{"formula": "Ca2Ir4ZnP3", "sg": "P-4m2, tetragonal", "case": "neutral interstitial Ca, 30-site supercell", "xc": "r²SCAN", "density of states within about 0.4 eV of the Fermi energy [states/eV per atom]": 0.332}
{"formula": "Y2Fe3Al", "sg": "R-3m, rhombohedral", "case": "neutral Y vacancy, 24-site supercell", "xc": "PBEsol", "remark": "doubtful", "total magnetization of the cell [μ_B]": 17.45}
{"formula": "Hf3Rh2In3", "sg": "P-62m, hexagonal", "case": "Pt substituting for Rh, 1 in every 6 substituted", "xc": "AM05", "remark": "doubtful", "density of states within about 0.4 eV of the Fermi energy [states/eV per atom]": 0.488}
{"formula": "ZnWO4 (zinc tungstate)", "sg": "P2_1/c, monoclinic", "case": "(001) surface, 7.7 Å slab", "xc": "r²SCAN", "E_vac − E_CBM [eV]": 4.88}
{"formula": "Sr2Pt3Zn4In", "sg": "C222, orthorhombic", "case": "Ni substituting for Zn (site 1 of 3), 1 in every 12 substituted", "xc": "HSE06", "substitution energy [eV]": 1.28}
{"formula": "Nb6FeSn2", "sg": "P31m, trigonal", "case": "neutral Sn antisite on the Nb site (14-fold site), 27-site supercell", "xc": "r²SCAN", "remark": "doubtful: the result may have an error that comes from the set-up or the analysis", "mean outward displacement of first-shell atoms from the defect site [Å]": 0.148}
{"formula": "CdZnTe2", "sg": "Pmc2_1, orthorhombic", "xc": "HSE06", "a-axis lattice constant [Å]": 4.466, "unit-cell parameter b [Å]": 7.788, "lattice parameter c [Å]": 7.365, "ρ [g/cc]": 5.614, "mean NN distance [Å]": 2.706, "shortest interatomic contact [Å]": 2.660}
{"formula": "SrCa4O5", "sg": "C2/m, monoclinic", "case": "P substituting for O (next to 4 Ca and 2 Sr), 1 in every 15 substituted", "xc": "HSE06", "calculated widest gap in the density of states around E_F [eV]": 2.064, "calculated energy of the lowest unoccupied state relative to the highest occupied state [eV]": 1.211, "total magnetization of the cell [μ_B]": 1, "maximum local spin moment [μ_B]": 0.565}
{"formula": "AgMnSe2", "sg": "P-3m1", "xc": "r²SCAN+rVV10", "E_form [eV/atom]": -0.53}
{"formula": "LaPdSn", "sg": "P-62m", "case": "(10-10) surface, 6.6 Å film", "xc": "rev-vdW-DF2", "remark": "doubtful: it includes the strain energy of another functional's geometry", "γ_surf [J/m^2]": 1.21}
{"formula": "ScHf2Al9", "sg": "P4/mmm, tetragonal", "case": "neutral Al vacancy (site 4 of 4), 24-atom cell, chemical potentials of the pure elements", "xc": "r²SCAN+SOC", "remark": "doubtful: it includes the strain energy of another functional's geometry", "energy of formation [eV]": 1.44}
{"formula": "(111)-oriented In3Sn surface", "sg": "Pm-3m, cubic", "case": "8.1 Å slab", "experimental value": "bulk In3Sn (I4/mmm): band gap 0 eV (a metal, no gap)", "xc": "HISS", "calculated bandgap [eV]": 0.00}
{"formula": "TiNb2WAl12", "sg": "Cmm2", "case": "neutral Nb-on-Al antisite (next to 8 Al, 3 Nb and 1 W), 48-atom cell", "xc": "r²SCAN", "density of states within about 0.4 eV of the Fermi energy [states/eV per atom]": 0.260}
{"formula": "MgY2Ag", "sg": "Fm-3m, cubic", "case": "neutral Mg antisite on the Ag site, 32-site supercell", "xc": "PBEsol", "density of states within about 0.4 eV of the Fermi energy [states/eV per atom]": 1.042}
{"formula": "Ca4Sb2N", "case": "(100) slab, approximately 10 Å thick, indexed in the ordered unit cell, with Sr on the outermost Ca sites", "xc": "r²SCAN", "vacuum work function [eV]": 3.96}
{"formula": "Sc3Ru2PdIn3", "sg": "P-62m, hexagonal", "xc": "PET-OMAD-S (machine-learned potential)", "VRH shear modulus G [GPa]": 30.54, "E_Hill [GPa]": 84.25, "C11 [GPa]": 162.9, "C12 [GPa]": 119.4, "C13 [GPa]": 96.96, "C33 [GPa]": 122.5}